According to optB88-vdW, B2 CoGa (Pm-3m) (remark: without LO-TO splitting) has an ω<sub>max</sub>(Γ) of 224 cm^-1.

At the MS-PBEl level, orthorhombic O<sub>3</sub>Sr<sub>2</sub>Zn (#71) shows an electron effective mass of 0.40 m₀.

According to PET-OMAD-S (machine-learned potential), cubic AgAuY<sub>2</sub> (#225) has a G<sub>VRH</sub> of 30.91 GPa, a Hill-averaged Young's modulus of 82.10 GPa, a highest phonon frequency at q = 0 for the cell used in the calculation of 158.3 cm^-1, an YAg–YAu mixing energy (Pm-3m endmembers as reference) of -5.214 meV/atom, a Poisson's ratio (Hill) of 0.328 and a v<sub>L</sub> (polycrystal) of 3.686 km s⁻¹.

At the r2SCAN level, tetragonal Cu<sub>2</sub>HfLa (#123) shows a volume of 20.0 Å³/atom.